Computed values

Formula, Case, Functional, Wiberg bond order between Ta and the ligand's phenolic O, Wiberg bond index (WBI) for Ta–O(carboxyl), Ta–O(oxo) Wiberg bond order, Smallest Wiberg bond order among the Ta–OH bonds, Maximum Ta–OH Wiberg bond index, Ta–O(H2O) WBI
aqueous [TaO(C7H4O3)(OH)2(H2O)]⁻ ion, "distorted octahedral, singlet, ligand bound by 1 carboxyl O and 1 phenolic O; ligand, in any protonation state: salicylate", ωB97M-V/SMD//B3LYP-D4 with no outer waters, 0.59, 0.50, 1.68, 0.79, 0.80, 0.18